CaMgHg2Zn3S7 (Cm, No. 8) by MACE-MPA-0 (machine-learned potential) → G_VRH 16.66 GPa, isotropic Young's modulus in the Voigt–Reuss–Hill (VRH) scheme 45.25 GPa, Γ-point frequency of the computational cell's topmost phonon branch 335.6 cm⁻¹, mixing enthalpy with respect to Cm Mg2Hg2Zn3S7 and Cm Ca2Hg2Zn3S7 4.582 meV/atom, Poisson's ratio (Voigt–Reuss–Hill average) 0.358, vL (polycrystal) 4.138 km s⁻¹
Fr2Ni3Te4 (Fmmm) by PET-MAD-S 1.6 (machine-learned potential) → G_VRH 6.95 GPa, isotropic Young's modulus in the Voigt–Reuss–Hill (VRH) scheme 18.42 GPa, Poisson's ratio (Voigt–Reuss–Hill average) 0.324, vL (polycrystal) 2.080 km s⁻¹, polycrystalline transverse sound velocity 1.060 km s⁻¹, Debye temperature ΘD from the average sound velocity 109.4 K
TaRh2Ni (I4/mmm, No. 139) by MACE-MPA-0 (machine-learned potential) → G_VRH 94.77 GPa, isotropic Young's modulus in the Voigt–Reuss–Hill (VRH) scheme 249.4 GPa, elastic stiffness coefficient c11 305.3 GPa, elastic stiffness coefficient c12 195.3 GPa, elastic stiffness coefficient c13 182.0 GPa, elastic stiffness coefficient c33 299.7 GPa
Ta7NbC8 (R-3m, No. 166) by PET-OMat-S (machine-learned potential) → G_VRH 174.8 GPa, isotropic Young's modulus in the Voigt–Reuss–Hill (VRH) scheme 442.5 GPa, elastic stiffness coefficient c11 535.4 GPa, elastic stiffness coefficient c12 184.8 GPa, elastic stiffness coefficient c13 223.7 GPa, elastic stiffness coefficient c33 495.3 GPa
Cd2Zn2Se3Te (R3m, No. 160) by SevenNet-0 (machine-learned potential) → G_VRH 15.18 GPa, isotropic Young's modulus in the Voigt–Reuss–Hill (VRH) scheme 40.98 GPa, elastic stiffness coefficient c11 68.87 GPa, elastic stiffness coefficient c12 34.92 GPa, elastic stiffness coefficient c13 31.74 GPa, elastic stiffness coefficient c33 75.78 GPa
Sr2CoPtO6 (I4/m, No. 87) by MACE-MPA-0 (machine-learned potential) (remark: doubtful: it relaxed to a cell whose proportions differ from the given one's by over 8%) → G_VRH 13.33 GPa, isotropic Young's modulus in the Voigt–Reuss–Hill (VRH) scheme 38.45 GPa, elastic stiffness coefficient c11 157.6 GPa, elastic stiffness coefficient c12 60.87 GPa, elastic stiffness coefficient c13 101.4 GPa, elastic stiffness coefficient c33 178.8 GPa
Hf3MoRu2 (P4/mmm, No. 123) by MACE-MPA-0 (machine-learned potential) → G_VRH 80.63 GPa, isotropic Young's modulus in the Voigt–Reuss–Hill (VRH) scheme 211.7 GPa, elastic stiffness coefficient c11 348.8 GPa, elastic stiffness coefficient c12 123.7 GPa, elastic stiffness coefficient c13 107.1 GPa, elastic stiffness coefficient c33 326.9 GPa
ZrNiIr (Imma, No. 74) by PET-OMat-S (machine-learned potential) → G_VRH 85.81 GPa, isotropic Young's modulus in the Voigt–Reuss–Hill (VRH) scheme 225.3 GPa, Γ-point frequency of the computational cell's topmost phonon branch 314.7 cm⁻¹, Poisson's ratio (Voigt–Reuss–Hill average) 0.313, vL (polycrystal) 5.073 km s⁻¹, polycrystalline transverse sound velocity 2.648 km s⁻¹
Ag8Cu (P-31m, No. 162) by SevenNet-l3i5 (machine-learned potential) → G_VRH 22.71 GPa, isotropic Young's modulus in the Voigt–Reuss–Hill (VRH) scheme 63.27 GPa, elastic stiffness coefficient c11 133.3 GPa, elastic stiffness coefficient c12 83.73 GPa, elastic stiffness coefficient c13 77.13 GPa, elastic stiffness coefficient c33 142.7 GPa
Cu2NiAsS4 (I-42m, No. 121) by MACE-MPA-0 (machine-learned potential) → G_VRH 17.64 GPa, isotropic Young's modulus in the Voigt–Reuss–Hill (VRH) scheme 48.22 GPa, elastic stiffness coefficient c11 77.69 GPa, elastic stiffness coefficient c12 53.90 GPa, elastic stiffness coefficient c13 51.34 GPa, elastic stiffness coefficient c33 76.17 GPa
AlGaTeSe4 (I-4, No. 82) by PBEsol+D3(BJ) → G_VRH 27.78 GPa, isotropic Young's modulus in the Voigt–Reuss–Hill (VRH) scheme 66.33 GPa, Γ-point frequency of the computational cell's topmost phonon branch 384.4 cm⁻¹, mixing enthalpy with respect to I4/m Al2TeSe4 and I4/m Ga2TeSe4 1.134 meV/atom, Poisson's ratio (Voigt–Reuss–Hill average) 0.194, vL (polycrystal) 3.687 km s⁻¹
In2Al5P3Sb4 (R3m, No. 160) by DFT (PBEsol) → G_VRH 28.79 GPa, isotropic Young's modulus in the Voigt–Reuss–Hill (VRH) scheme 74.22 GPa, elastic stiffness coefficient c11 100.2 GPa, elastic stiffness coefficient c12 40.01 GPa, elastic stiffness coefficient c13 32.81 GPa
BaMgAg (I4/mmm, No. 139) by PET-OMAD-S (machine-learned potential) → G_VRH 12.79 GPa, isotropic Young's modulus in the Voigt–Reuss–Hill (VRH) scheme 32.40 GPa, elastic stiffness coefficient c11 47.24 GPa, elastic stiffness coefficient c12 10.00 GPa, elastic stiffness coefficient c13 16.06 GPa, elastic stiffness coefficient c33 31.51 GPa
MgAcReO6 (P312, No. 149) by SevenNet-0 (machine-learned potential) → G_VRH 33.09 GPa, isotropic Young's modulus in the Voigt–Reuss–Hill (VRH) scheme 89.34 GPa, elastic stiffness coefficient c11 153.1 GPa, elastic stiffness coefficient c12 82.88 GPa, elastic stiffness coefficient c13 71.86 GPa, elastic stiffness coefficient c33 137.2 GPa
Ru4Pt2CoNiAl8 (I4/mmm, No. 139) by PET-OMat-S (machine-learned potential) → G_VRH 96.11 GPa, isotropic Young's modulus in the Voigt–Reuss–Hill (VRH) scheme 245.2 GPa, Γ-point frequency of the computational cell's topmost phonon branch 380.9 cm⁻¹, mixing enthalpy with respect to P4/mmm Ru2PtCoAl4 and P4/mmm Ru2PtNiAl4 -2.141 meV/atom, Poisson's ratio (Voigt–Reuss–Hill average) 0.276, vL (polycrystal) 5.969 km s⁻¹
Ba2SO (P-4m2) by DFT (PBEsol) → G_VRH 3.72 GPa, isotropic Young's modulus in the Voigt–Reuss–Hill (VRH) scheme 10.81 GPa, mixing enthalpy with respect to F-43m BaO and F-43m BaS 44.87 meV/atom, Poisson's ratio (Voigt–Reuss–Hill average) 0.452, Debye temperature ΘD from the average sound velocity 101.0 K
ScWN3 (P21/m) by DFT (PBEsol) → G_VRH 56.81 GPa, isotropic Young's modulus in the Voigt–Reuss–Hill (VRH) scheme 150.2 GPa, Poisson's ratio (Voigt–Reuss–Hill average) 0.322, vL (polycrystal) 5.747 km s⁻¹, polycrystalline transverse sound velocity 2.948 km s⁻¹
RbBrF (I4/mmm, No. 139) by r2SCAN meta-GGA → G_VRH 8.80 GPa, isotropic Young's modulus in the Voigt–Reuss–Hill (VRH) scheme 23.38 GPa, elastic stiffness coefficient c11 33.80 GPa, elastic stiffness coefficient c12 14.51 GPa, elastic stiffness coefficient c13 11.79 GPa, elastic stiffness coefficient c33 66.65 GPa
TaNbW2Ru4Co8 (I4mm, No. 107) by SevenNet-0 (machine-learned potential) → G_VRH 60.35 GPa, isotropic Young's modulus in the Voigt–Reuss–Hill (VRH) scheme 168.2 GPa, Γ-point frequency of the computational cell's topmost phonon branch 258.5 cm⁻¹, mixing enthalpy with respect to P4mm TaWRu2Co4 and P4mm NbWRu2Co4 -0.189 meV/atom, Poisson's ratio (Voigt–Reuss–Hill average) 0.394, vL (polycrystal) 5.327 km s⁻¹
In5As2P2Sb (P1, No. 1) by GFN1-xTB (tight binding) → G_VRH 16.11 GPa, isotropic Young's modulus in the Voigt–Reuss–Hill (VRH) scheme 44.12 GPa, Γ-point frequency of the computational cell's topmost phonon branch 332.3 cm⁻¹, mixing enthalpy with respect to I-4 In5As4Sb and I-4 In5P4Sb -13.63 meV/atom, Poisson's ratio (Voigt–Reuss–Hill average) 0.370, Vickers hardness predicted by an empirical model 2.432 GPa
In6Al2N4AsP3 (Cm, No. 8) by PET-OMat-S (machine-learned potential) → G_VRH 20.82 GPa, isotropic Young's modulus in the Voigt–Reuss–Hill (VRH) scheme 56.31 GPa, Γ-point frequency of the computational cell's topmost phonon branch 583.1 cm⁻¹, mixing enthalpy with respect to Pm In3AlN2As2 and Pm In3AlN2P2 -0.172 meV/atom, Poisson's ratio (Voigt–Reuss–Hill average) 0.352, vL (polycrystal) 4.444 km s⁻¹
Ga2Te5 (I4/m, No. 87) by PET-OMat-S (machine-learned potential) → G_VRH 15.97 GPa, isotropic Young's modulus in the Voigt–Reuss–Hill (VRH) scheme 35.34 GPa, elastic stiffness coefficient c11 33.38 GPa, elastic stiffness coefficient c12 -3.49 GPa, elastic stiffness coefficient c13 7.66 GPa, elastic stiffness coefficient c33 53.59 GPa
inverse perovskite Ba3PbO (Pm-3m, No. 221) by DFT (PBEsol) → G_VRH 26.95 GPa, isotropic Young's modulus in the Voigt–Reuss–Hill (VRH) scheme 65.95 GPa, elastic stiffness coefficient c11 74.56 GPa, elastic stiffness coefficient c12 22.35 GPa, elastic stiffness coefficient c44 27.53 GPa, Poisson's ratio (Voigt–Reuss–Hill average) 0.224
MgCd2ZnTe3S (Cm) by PET-OMAD-S (machine-learned potential) → G_VRH 14.96 GPa, isotropic Young's modulus in the Voigt–Reuss–Hill (VRH) scheme 40.30 GPa, Γ-point frequency of the computational cell's topmost phonon branch 310.6 cm⁻¹, mixing enthalpy with respect to P-42m MgCd2ZnTe4 and P-42m MgCd2ZnS4 26.94 meV/atom, Poisson's ratio (Voigt–Reuss–Hill average) 0.347, vL (polycrystal) 3.540 km s⁻¹